Compound & Symmetry & System & Method & Remark & Result \\
\hline
Li$_{2}$UN$_{2}$ & P$\bar{3}$m1 & neutral Li on the U site, 30-atom cell, μ$_{i}$ = μ$_{i}$(pure element) & SCAN+rVV10 & doubtful: it includes the strain energy of another functional's geometry & formation enthalpy -1.08 eV \\
D019 Co$_{3}$Pt & - & neutral B interstitial defect, 24-atom cell, μ$_{i}$ = μ$_{i}$(pure element) & PET-OMat-S (machine-learned potential) & - & formation enthalpy 0.80 eV \\
(11$\bar{2}$0) Ba$_{4}$CaTe$_{5}$ surface & R$\bar{3}$m & 7.2 Å thick layer & r²SCAN & - & γ$_{surf}$ 0.60 J/m² \\
(101) Ta$_{4}$MnSi surface & P4/mcc & 3.9 Å thick layer & PBEsol & - & calculated E$_{gap}$ 0.00 eV \\
SrRh$_{2}$O$_{6}$ & P$\bar{3}$1m & neutral O self-interstitial, 27-atom supercell & WC & - & average DOS within approximately ±0.4 eV of the Fermi level 0.650 states/eV per atom; spin polarisation in the vicinity of the Fermi level -1.03 %; total spin magnetic moment of the cell 8.038 μ_B; maximum atom-resolved spin moment 0.895 μ_B \\
(100) Sr$_{2}$Ca$_{2}$Mg surface & I4/mmm & 8.3 Å thick layer & r²SCAN & doubtful: it includes the strain energy of another functional's geometry & γ$_{surf}$ 0.53 J/m² \\
V$_{10}$Mo & C2/m & - & PET-MAD-S 1.6 (machine-learned potential) & - & average volume per atom 13.7 A^3/atom \\
BaIrRhCu & R3m & (11-20) surface, 6.5 Å film & PET-OMat-S (machine-learned potential) & - & γ$_{surf}$ 1.22 J/m² \\
RbGeBr$_{2}$I & P2$_{1}$/m & neutral Rb vacancy, 30-atom cell, μ$_{i}$ = μ$_{i}$(pure element) & LDA & doubtful: it includes the strain energy of another functional's geometry & formation enthalpy 4.73 eV \\
Ta$_{3}$Co$_{4}$Ge$_{2}$Si$_{2}$ & Immm & - & PBEsol & - & average volume per atom 13.1 A^3/atom \\
Rb2LiCrBr6 & P-3m1 & (10-10) surface, 6.3 Å film & r²SCAN & - & EA 3.77 eV \\
LaFe2PN & Cmcm & (100) surface, 3.7 Å film & r²SCAN+rVV10 & - & vacuum work function 3.38 eV \\
Al3B3As4Sb2 & P3m1 & - & r²SCAN & - & formation energy 0.03 eV atom⁻¹ \\
GdFeSi & P4/nmm & neutral Fe self-interstitial, 24-atom supercell & PBEsol+DMFT & - & largest long-lived d-shell local moment in the paramagnetic state 0.375 μ_B; maximum instantaneous local moment of a d shell 1.745 μ_B \\
epsilon-GaSe & - & substitutional Au impurity at the Se site (site 2 of 2), 1 in every 16 substituted & DSH & - & calculated electronic gap between occupied and empty levels 0.000 eV \\
(11$\bar{2}$0) In$_{4}$P$_{3}$As surface & R3m & 4.2 Å thick layer & r²SCAN+D4 & - & calculated E$_{gap}$ 2.04 eV \\
zinc blende GaN & F$\bar{4}$3m & substitutional W impurity at the Ga site, 1 in every 16 substituted & r²SCAN & - & lattice constant a 4.530 angstrom; avg. dopant–NN distance (4 neighbors) 2.011 angstrom; relative change in volume per atom 2.173 % \\
(110) L10 PtHg surface & - & 4.2 Å thick layer & r²SCAN & - & average nearest-neighbor distance 2.758 angstrom; extent of the slab's atomic coordinates along the surface normal 2.688 angstrom; shortest interatomic distance 2.631 angstrom \\
Sr2Au4Ga3Al & P-4m2 & neutral Ga-on-Au antisite (site 1 of 3), 30-atom cell, from the pure elements & rev-vdW-DF2 & doubtful: it includes the strain energy of another functional's geometry & formation enthalpy 0.24 eV \\
Sc2InN3 & P2/m & Hg substituting for In, 1 in 4 & TM & doubtful: it includes the strain energy of another functional's geometry & substitutional energy 3.12 eV \\
Hf$_{4}$Zr$_{2}$VSb$_{2}$ & Amm2 & - & MACE-MPA-0 (machine-learned potential) & - & isotropic aggregate V$_{S}$ 2.142 km/s; θ$_{D}$ from elastic constants 257.0 K \\
(100) PdCu$_{8}$ surface & I4/mmm & 7.6 Å thick layer & HISS & doubtful: it includes the strain energy of another functional's geometry & γ$_{surf}$ 1.53 J/m² \\
Pt$_{4}$AgCu$_{5}$ & - & (101)-cut slab, film thickness ca. 8 Å, Miller indices {501} in the underlying tetragonal lattice, Ru substitution at the outermost Cu positions & r²SCAN & doubtful & vacuum work function 4.90 eV \\
MgAu$_{5}$Bi & P4/mmm & - & HSE06 & - & average DOS within approximately ±0.4 eV of the Fermi level 0.308 states/eV per atom \\